Formula & Space group & Case & Method & Remark & Result \\
\hline
La$_4$O$_4$Se$_2$S & Amm2, #38 & - & r²SCAN & - & phonon frequency ω of the mode with the highest Raman intensity 212 cm^-1; Raman peak area percent (strongest line) 69; Raman scattering efficiency S of the strongest mode 59000 ×10⁻⁹ per cm per sr; total Raman scattering efficiency S 86000 ×10⁻⁹ per cm per sr; directionally averaged high-frequency permittivity 6.50 \\
BTe & R$\bar{3}$m, #166 & - & r2SCAN+rVV10 & - & square root of the per-axis mean-square displacement (MSD) of B at 0 K 0.058 Å; square root of the per-axis mean-square displacement (MSD) of Te at 0 K 0.034 Å \\
BiVO$_4$ & Cmcm, #63 & - & r²SCAN & has imaginary modes & most imaginary phonon frequency -153 cm^-1; maximum phonon frequency 954 cm^-1; highest long-wavelength LO phonon frequency ω$_{LO}$ 943 cm^-1 \\
Zn$_2$Si$_2$As$_3$P & C2, #5 & - & r²SCAN & signs depend on the cell's orientation & piezoelectric constant e$_{14}$ 0.11 C/m2; piezoelectric constant e$_{16}$ -0.09 C/m2; piezoelectric constant e$_{21}$ -0.06 C/m2; piezoelectric constant e$_{22}$ -0.03 C/m2; piezoelectric constant e$_{23}$ 0.00 C/m2; piezoelectric constant e$_{25}$ 0.04 C/m2 \\
CuGa5Te8 & C2 & - & r2SCAN and r2SCAN+rVV10 & - & highest polar longitudinal optical phonon frequency 234 cm^-1 \\
orthorhombic CaTa$_2$O$_6$ & - & - & r²SCAN & - & strongest infrared line wavenumber 561 cm^-1; band strength A of the most intense IR absorption 1795 km/mol; summed IR intensity ΣI_IR 13352 km/mol; highest polar longitudinal optical phonon frequency 894 cm^-1 \\
NaBa$_3$NbO$_6$ & R$\bar{3}$c, #167 & T = 600 K & r²SCAN & - & 50% thermal conductivity accumulation frequency at 100 nm grain size 50 cm^-1; 90% thermal conductivity accumulation frequency at 100 nm grain size 192 cm^-1 \\
CaCrO4 & I41/a & - & r²SCAN & without LO-TO splitting & highest phonon wavenumber at q = 0 (without LO–TO splitting) 945 cm^-1 \\
BaSr$_2$O$_3$ & Immm, #71 & electrons & r2SCAN with spin–orbit coupling & - & maximum S²σ/τ at 300 K 10 ×10¹⁰ W/(m K² s); maximum S²σ/τ at 600 K 29 ×10¹⁰ W/(m K² s); maximum S²σ/τ at 900 K 50 ×10¹⁰ W/(m K² s) \\
Rb7GdFe6O2(PO4)8 & P-1 & - & r2SCAN+U and HSE06 & - & strongest infrared line wavenumber 1033 cm^-1; band strength A of the most intense IR absorption 5630 km/mol; summed IR intensity ΣI_IR 43368 km/mol; highest polar longitudinal optical phonon frequency 1172 cm^-1 \\
K$_2$ScSi$_4$O$_{10}$F & I4/m, #87 & - & HSE & - & optical permittivity ε$_{opt}$ 2.39; refractive index n 1.54; birefringence δ 0.023; R (below E$_g$) 0.046; electronic polarizability volume 19.4 Å³ per formula unit \\
InZrF$_5$ & P2$_1$/c, #14 & - & r²SCAN & - & mean on-site interatomic force constant (IFC) for In 28 N/m; mean on-site interatomic force constant (IFC) for Zr 422 N/m; mean on-site interatomic force constant (IFC) for F 114 N/m \\